At the r2SCAN+rVV10 level, an unsupported 6-cation-layer (001) slab cleaved from ferroelectric o-Hf0.5Zr0.5O2 (Pca21) (polar axis c, Hf and Zr in alternate planes, at -3% biaxial strain, bare, faces named by its polarization as cut) (remark: not checked against measurements; the film left that phase as it relaxed, and what it became depends on the search) shows a mean cation–O bond length for 2-coordinate O on the positively polarized surface of 2.01 Å, an avg. Bader charge of O (CN = 2, +P surface) of -1.26 e, a mean cation–O bond length for 4-coordinate O on the positively polarized surface of 2.23 Å and an avg. Bader charge of O (CN = 4, +P surface) of -1.33 e.

At the r2SCAN+rVV10 level, a free-standing (010) film of 6 cation layers cut from monoclinic (P21/c) ZrO2 (with 1 H2O taken up on each face per 27 Å² cell) (remark: not checked against measurements; sensitive to the arrangement of H) shows a mean bond distance from O to its 2 nearest-neighbor cations at the surface where the vacuum level is higher of 2.01 Å, a mean Bader charge on O atoms coordinated to 2 cations on the higher-vacuum-level face of -1.25 e, a mean bond distance from O to its 3 nearest-neighbor cations at the surface where the vacuum level is higher of 2.16 Å, a mean Bader charge on O atoms coordinated to 3 cations on the higher-vacuum-level face of -1.33 e, an average cation–OH bond length for OH coordinated to 2 cations on the higher-vacuum-level face of 2.16 Å and a mean Bader charge on OH coordinated to 2 cations on the higher-vacuum-level side of -0.68 e.

According to r2SCAN+rVV10, a free-standing (100) slab of antipolar orthorhombic (Pbca) HfO2 with 6 cation layers (Miller indices referred to a 10.0 × 5.2 × 5.0 Å cell, under -3% biaxial strain, clean surfaces) (remark: not checked against measurements; it may have no barrier to the lower form; only metastable) has an average bond length d_avg of surface O coordinated to 2 metal atoms of 2.01 Å, a ⟨q_Bader⟩ of surface O_2c of -1.27 e, an average bond length d_avg of surface O coordinated to 3 metal atoms of 2.06 Å, a ⟨q_Bader⟩ of surface O_3c of -1.30 e, an average bond length d_avg of surface O coordinated to 4 metal atoms of 2.18 Å and a ⟨q_Bader⟩ of surface O_4c of -1.33 e.